First-principles data

## OV⁰ (3C-SiC host, strain in %: +1, +1, −1)
ΔSCF r2SCAN with transition dipole from the orbitals results
radiative lifetime: 34.0 ns

## OV⁰ (3C-SiC host, strain in %: +0.5, +0.5, 0)
ΔSCF r2SCAN with transition dipole from the orbitals results
radiative lifetime: 29.1 ns